## La4CuGaO8 (C2/m)
GGA-PBEsol results
average distance from the Ga site to its 4 nearest neighbors: 1.909 angstrom

## InGa2BN4 (Cm)
GGA-PBEsol results
average distance from the Ga site to its 4 nearest neighbors: 1.950 angstrom

## Ga5Al3P4As4 (Cm)
GGA-PBEsol results
average distance from the Ga site to its 4 nearest neighbors: 2.406 angstrom

## Ga2S2Se (P-3m1), on the lattice of Sc2S2Se
PBE+D3(BJ) results
average distance from the Ga site to its 4 nearest neighbors: 2.434 angstrom